C17H12BrCl4NO2 (P2_1); r²SCAN+rVV10; distance between the nearest carbon and hydrogen atoms 1.08 Å; distance between the nearest carbon and oxygen atoms 1.21 Å; distance between the nearest carbon and nitrogen atoms 1.32 Å; nearest-neighbour C–C distance 1.38 Å; distance between the nearest carbon and chlorine atoms 1.75 Å; distance between the nearest carbon and bromine atoms 1.89 Å
YbCoH3 (Pm-3m); DFT-r2SCAN; distance between the nearest cobalt and hydrogen atoms 1.75 Å; distance between the nearest ytterbium and hydrogen atoms 2.48 Å
MgMnO(AsO4) (P2_12_12_1); r²SCAN+U; distance between the nearest arsenic and oxygen atoms 1.66 Å; distance between the nearest manganese and oxygen atoms 1.86 Å; distance between the nearest magnesium and oxygen atoms 1.94 Å
Ba2TaWO6 (Fm-3m); r²SCAN+U; distance between the nearest tantalum and oxygen atoms 1.99 Å; distance between the nearest tungsten and oxygen atoms 2.12 Å; distance between the nearest barium and oxygen atoms 2.91 Å